DFT results

crystal, space group, system, method, result
ordered Cd0.5Mg0.5S, Pmn21, -, r²SCAN+D3(BJ)-ATM, volume 24 Å³/atom
Zn3Mg2SSe4, R3m, +0.8% isotropic strain within the (10-10) plane, GGA-PBEsol, volume 23 Å³/atom
Al2TeS2, Cc, -, GGA-PBEsol, mean electron effective mass 0.40 m_e
NiTaSi, F-43m, at 10 gigapascals, GGA-PBEsol, "density of states within about 0.2 eV of the Fermi level 0.709 states/eV per atom; mean Fermi velocity 3.945 10⁵ m/s; Drude plasma energy (mean over directions) 4.910 eV; resistivity times mean free path, ρλ (mean over directions) 8.869 10⁻¹⁶ Ω m²"